| Formula | System | Functional | Remark | Result |
|---|---|---|---|---|
| gas-phase reaction Mg(acac)2(NHMe2) → Mg(acac)2 + HNMe2 | acac: acetylacetonato | a collision-limit estimate on ωB97M-V//PBE0-D3(BJ) | not checked against measurements | upper bound on log10(k∞/s⁻¹) at 200 °C 10.4; upper bound on log10(k∞/s⁻¹) at 300 °C 11.7; upper bound on log10(k∞/s⁻¹) at 400 °C 12.6 |
| the gas-phase reaction GaCl2(OiPr) → GaCl2 + OiPr | - | a collision-limit estimate on PBE0-D3(BJ) | not checked against measurements | upper bound on log10(k∞/s⁻¹) at 200 °C -18.7; upper bound on log10(k∞/s⁻¹) at 300 °C -12.0; upper bound on log10(k∞/s⁻¹) at 400 °C -7.3 |
| gas-phase reaction AuMe(vtms) → AuMe + SiMe3(vinyl) | vtms: vinyltrimethylsilane | a collision-limit estimate on ωB97M-V//PBE0-D3(BJ) | not checked against measurements | upper bound on log10(k∞/s⁻¹) at 200 °C 3.6; upper bound on log10(k∞/s⁻¹) at 300 °C 6.1; upper bound on log10(k∞/s⁻¹) at 400 °C 7.9 |
| gas-phase reaction GaMe2(StBu) → GaMe2 + StBu | - | a collision-limit estimate on ωB97M-V//PBE0-D3(BJ) | not checked against measurements | upper bound on log10(k∞/s⁻¹) at 200 °C -19.4; upper bound on log10(k∞/s⁻¹) at 300 °C -12.6; upper bound on log10(k∞/s⁻¹) at 400 °C -7.9 |
| gas-phase reaction TaCl3(NMe2)2 → TaCl3(NMe2) + NMe2 | - | a collision-limit estimate on PBE0-D3(BJ) | not checked against measurements | upper bound on log10(k∞/s⁻¹) at 200 °C -11.4; upper bound on log10(k∞/s⁻¹) at 300 °C -6.0; upper bound on log10(k∞/s⁻¹) at 400 °C -2.2 |
| the gas-phase reaction Ta(OMe)5 → Ta(OMe)4 + OMe | - | a collision-limit estimate on ωB97M(2)//PBE0-D3(BJ) | not checked against measurements | upper bound on log10(k∞/s⁻¹) at 200 °C -28.2; upper bound on log10(k∞/s⁻¹) at 300 °C -19.9; upper bound on log10(k∞/s⁻¹) at 400 °C -14.1 |
| gas-phase reaction Sc(thd)3 → Sc(thd)2 + thd | thd: 2,2,6,6-tetramethyl-3,5-heptanedionato | a collision-limit estimate on r²SCAN-D4//PBE0-D3(BJ) | not checked against measurements; the functionals disagree widely | upper bound on log10(k∞/s⁻¹) at 200 °C -27.8; upper bound on log10(k∞/s⁻¹) at 300 °C -19.1; upper bound on log10(k∞/s⁻¹) at 400 °C -13.0 |
| gas-phase reaction Pd(guan)2 → Pd(guan) + guan | guan: N,N'-diisopropyl-2-dimethylamidoguanidinato | a collision-limit estimate on ωB97M(2)//PBE0-D3(BJ) | not checked against measurements | upper bound on log10(k∞/s⁻¹) at 200 °C -17.3; upper bound on log10(k∞/s⁻¹) at 300 °C -10.4; upper bound on log10(k∞/s⁻¹) at 400 °C -5.5 |
| gas-phase reaction MoO2Cl2 → MoOCl2 + O | - | a collision-limit estimate on CCSD(T)//PBE0-D3(BJ) | not checked against measurements | upper bound on log10(k∞/s⁻¹) at 200 °C -46.8; upper bound on log10(k∞/s⁻¹) at 300 °C -35.4; upper bound on log10(k∞/s⁻¹) at 400 °C -27.5 |
| gas-phase reaction Ti(C5Me5)(OMe)3 → Ti(OMe)3 + C5Me5 | - | a collision-limit estimate on PBE0-D3(BJ) | not checked against measurements | upper bound on log10(k∞/s⁻¹) at 200 °C -6.9; upper bound on log10(k∞/s⁻¹) at 300 °C -1.6; upper bound on log10(k∞/s⁻¹) at 400 °C 2.0 |
| gas-phase reaction SiH3Cl → SiH2Cl + H | - | a collision-limit estimate on ωB97M-V//PBE0-D3(BJ) | not checked against measurements | upper bound on log10(k∞/s⁻¹) at 200 °C -25.4; upper bound on log10(k∞/s⁻¹) at 300 °C -17.9; upper bound on log10(k∞/s⁻¹) at 400 °C -12.7 |
| gas-phase reaction GaF3(PMe3) → GaF3 + PMe3 | - | a collision-limit estimate on PBE0-D3(BJ) | not checked against measurements | upper bound on log10(k∞/s⁻¹) at 200 °C -0.7; upper bound on log10(k∞/s⁻¹) at 300 °C 2.5; upper bound on log10(k∞/s⁻¹) at 400 °C 4.8 |
| gas-phase reaction PF4 → PF3 + F | - | a collision-limit estimate on PBE0-D3(BJ) | not checked against measurements | upper bound on log10(k∞/s⁻¹) at 200 °C -9.9; upper bound on log10(k∞/s⁻¹) at 300 °C -5.3; upper bound on log10(k∞/s⁻¹) at 400 °C -2.1 |
| gas-phase reaction SnMe(OMe)3 → Sn(OMe)3 + Me | - | a collision-limit estimate on PBE0-D3(BJ) | not checked against measurements | upper bound on log10(k∞/s⁻¹) at 200 °C -11.4; upper bound on log10(k∞/s⁻¹) at 300 °C -6.2; upper bound on log10(k∞/s⁻¹) at 400 °C -2.5 |
| gas-phase reaction YCp3(CO) → YCp3 + CO | - | a collision-limit estimate on r²SCAN-D4//PBE0-D3(BJ) | not checked against measurements | upper bound on log10(k∞/s⁻¹) at 200 °C 11.0; upper bound on log10(k∞/s⁻¹) at 300 °C 12.1; upper bound on log10(k∞/s⁻¹) at 400 °C 12.8 |
| gas-phase reaction GaMeF2 → GaMeF + F | - | a collision-limit estimate on ωB97M(2)//PBE0-D3(BJ) | not checked against measurements | upper bound on log10(k∞/s⁻¹) at 200 °C -41.8; upper bound on log10(k∞/s⁻¹) at 300 °C -31.5; upper bound on log10(k∞/s⁻¹) at 400 °C -24.3 |
| gas-phase reaction Ti(OMe)4 → Ti(OMe)3 + OMe | - | a collision-limit estimate on ωB97M(2)//PBE0-D3(BJ) | not checked against measurements | upper bound on log10(k∞/s⁻¹) at 200 °C -22.4; upper bound on log10(k∞/s⁻¹) at 300 °C -14.9; upper bound on log10(k∞/s⁻¹) at 400 °C -9.5 |
| the gas-phase reaction GaH2(SiMe3) → GaH2 + SiMe3 | - | a collision-limit estimate on CCSD(T)//PBE0-D3(BJ) | not checked against measurements | upper bound on log10(k∞/s⁻¹) at 200 °C -14.6; upper bound on log10(k∞/s⁻¹) at 300 °C -9.0; upper bound on log10(k∞/s⁻¹) at 400 °C -5.1 |
| gas-phase reaction MnCp(CO)2(CNMe) → MnCp(CO)2 + CNMe | CNMe: methyl isocyanide | a collision-limit estimate on PBE0-D3(BJ) | not checked against measurements; a ground state's spin is unsure | upper bound on log10(k∞/s⁻¹) at 200 °C -2.3; upper bound on log10(k∞/s⁻¹) at 300 °C 1.5; upper bound on log10(k∞/s⁻¹) at 400 °C 4.1 |
| gas-phase reaction SnMe3(nBu) → SnMe3 + nBu | - | a collision-limit estimate on r²SCAN-D4//PBE0-D3(BJ) | not checked against measurements | upper bound on log10(k∞/s⁻¹) at 200 °C -7.5; upper bound on log10(k∞/s⁻¹) at 300 °C -2.7; upper bound on log10(k∞/s⁻¹) at 400 °C 0.6 |
| gas-phase reaction SnCl3(OCH2CF3) → SnCl3 + OCH2CF3 | - | a collision-limit estimate on CCSD(T)//PBE0-D3(BJ) | not checked against measurements | upper bound on log10(k∞/s⁻¹) at 200 °C -15.4; upper bound on log10(k∞/s⁻¹) at 300 °C -9.2; upper bound on log10(k∞/s⁻¹) at 400 °C -4.8 |
| gas-phase reaction AlHBr2 → AlBr2 + H | - | a collision-limit estimate on CCSD(T)//PBE0-D3(BJ) | not checked against measurements | upper bound on log10(k∞/s⁻¹) at 200 °C -21.7; upper bound on log10(k∞/s⁻¹) at 300 °C -15.0; upper bound on log10(k∞/s⁻¹) at 400 °C -10.3 |
| gas-phase reaction Si(NCO)(OMe)3 → Si(OMe)3 + NCO | - | a collision-limit estimate on r²SCAN-D4//PBE0-D3(BJ) | not checked against measurements | upper bound on log10(k∞/s⁻¹) at 200 °C -38.1; upper bound on log10(k∞/s⁻¹) at 300 °C -28.3; upper bound on log10(k∞/s⁻¹) at 400 °C -21.3 |
| the gas-phase reaction FeCl2 → FeCl + Cl | - | a collision-limit estimate on r²SCAN-D4//PBE0-D3(BJ) | not checked against measurements; a ground state's spin is unsure | upper bound on log10(k∞/s⁻¹) at 200 °C -35.6; upper bound on log10(k∞/s⁻¹) at 300 °C -26.5; upper bound on log10(k∞/s⁻¹) at 400 °C -20.1 |
| the gas-phase reaction [SiF2]2 → 2 SiF2 | - | a collision-limit estimate on ωB97M(2)//PBE0-D3(BJ) | not checked against measurements; at the collision or kT/h limit | upper bound on log10(k∞/s⁻¹) at 200 °C 13.0; upper bound on log10(k∞/s⁻¹) at 300 °C 13.1 |
| gas-phase reaction GaF3(CO) → GaF3 + CO | - | a collision-limit estimate on ωB97M(2)//PBE0-D3(BJ) | not checked against measurements | upper bound on log10(k∞/s⁻¹) at 200 °C 11.3; upper bound on log10(k∞/s⁻¹) at 300 °C 12.2; upper bound on log10(k∞/s⁻¹) at 400 °C 12.8 |
| gas-phase reaction AlH2(NEtMe) → AlH(NEtMe) + H | - | a collision-limit estimate on PBE0-D3(BJ) | not checked against measurements | upper bound on log10(k∞/s⁻¹) at 200 °C -20.8; upper bound on log10(k∞/s⁻¹) at 300 °C -14.3; upper bound on log10(k∞/s⁻¹) at 400 °C -9.8 |
| gas-phase reaction [Be(NEtMe)2]2 → 2 Be(NEtMe)2 | - | a collision-limit estimate on r²SCAN-D4//PBE0-D3(BJ) | not checked against measurements | upper bound on log10(k∞/s⁻¹) at 200 °C -2.3; upper bound on log10(k∞/s⁻¹) at 300 °C 1.8; upper bound on log10(k∞/s⁻¹) at 400 °C 4.6 |
| gas-phase reaction HfEt(NMe2)3 → Hf(NMe2)3 + Et | - | a collision-limit estimate on ωB97M(2)//PBE0-D3(BJ) | not checked against measurements | upper bound on log10(k∞/s⁻¹) at 200 °C -15.3; upper bound on log10(k∞/s⁻¹) at 300 °C -9.2; upper bound on log10(k∞/s⁻¹) at 400 °C -5.0 |
| gas-phase reaction SiH2(CO) → SiH2 + CO | - | a collision-limit estimate on ωB97M(2)//PBE0-D3(BJ) | not checked against measurements | upper bound on log10(k∞/s⁻¹) at 200 °C 6.3; upper bound on log10(k∞/s⁻¹) at 300 °C 8.1; upper bound on log10(k∞/s⁻¹) at 400 °C 9.3 |
| the gas-phase reaction TiCp(OMe)3 → Ti(OMe)3 + Cp | - | a collision-limit estimate on CCSD(T)//PBE0-D3(BJ) | not checked against measurements | upper bound on log10(k∞/s⁻¹) at 200 °C -11.6; upper bound on log10(k∞/s⁻¹) at 300 °C -5.7; upper bound on log10(k∞/s⁻¹) at 400 °C -1.6 |
| gas-phase reaction Sr(MeCp)2 → Sr(MeCp) + MeCp | - | a collision-limit estimate on ωB97M-V//PBE0-D3(BJ) | not checked against measurements | upper bound on log10(k∞/s⁻¹) at 200 °C -20.8; upper bound on log10(k∞/s⁻¹) at 300 °C -13.7; upper bound on log10(k∞/s⁻¹) at 400 °C -8.7 |